| Crystal | Case | Theory | Remark | Result |
|---|---|---|---|---|
| HfO$_2$ on InGaZnO$_4$ (both amorphous) | Hf atom (bonded to 6 O at 1.98 to 2.27 Å; 2.5 Å into the amorphous HfO2 from the interface) in a stack | PBEsol ΔSCF on HSE06 geometries | atoms' shifts narrowly missed their lab check; one small model of the interface; the frozen core made Hf's shifts 21% too large in test molecules | Hf 4f CLS vs. mean BE inside a-HfO$_2$ 0.07 eV; initial-state Hf 4f CLS (vs. a-HfO$_2$ interior average) 0.07 eV; Hf 4f binding-energy shift due to final-state effects (reference: average line inside the amorphous HfO$_2$ film) 0.00 eV |
| monoclinic HfO$_2$ | Ag$_{\mathrm{Hf}}$ defect, charge -3, atom: Hf with 7 O at 1.93 to 2.33 Å, 3.9 Å from the defect | PBEsol ΔSCF on r2SCAN geometries | such values missed their lab check, which had only other elements; the frozen core may make Hf's shifts 10 to 20% too large | E$_B$(Hf 4f) − E$_B$(Hf 4f, perfect crystal) -0.89 eV |
| TiN(111)/o-Hf$_{0.5}$Zr$_{0.5}$O$_2$/TiN(111) heterostructure with extra O at an areal density of 5.6 nm⁻² | Hf atom (bonded to 6 O at 2.07 to 2.45 Å and 1 C at 2.12 Å; bonded to the added C; 2.8 Å into the orthorhombic Hf0.5Zr0.5O2 from the electrode's outer plane that the polarization points towards) at interstitial C (1.4 Å outside the electrode's outer plane that the polarization points towards) in a stack | LAK ΔSCF on r2SCAN geometries | atoms' shifts narrowly missed their lab check; one small model of the interface; the oxide has a head-to-head domain wall; includes a wider rearrangement of the stack; without the defect, a final state screened by an electron from the metal, up to 1 eV under the poorly screened one; a final state screened by an electron from the metal, up to 1 eV under the poorly screened one; the frozen core made Hf's shifts 21% too large in test molecules | change in the same atom's Hf 4f binding energy on introducing the defect -0.82 eV |
| monoclinic HfO2(010) between TiN(001) electrodes with 3.7 more O per nm² | Hf atom (bonded to 5 O at 1.97 to 2.29 Å and 1 F at 2.10 Å; bonded to the added F; 3.0 Å into the monoclinic HfO2(010) from the electrode's outer plane) at interstitial F (2.6 Å into the monoclinic HfO2(010) from the electrode's outer plane) in a stack | r2SCAN ΔSCF | atoms' shifts narrowly missed their lab check; one small model of the interface; includes a wider rearrangement of the stack; the shift's zero is unsure by a few tenths of an eV; the frozen core made Hf's shifts 21% too large in test molecules | binding-energy shift of the Hf 4f photoelectron line from its mean position in defect-free m-HfO$_2$(010) at 3–5.5 Å from the metal -0.02 eV |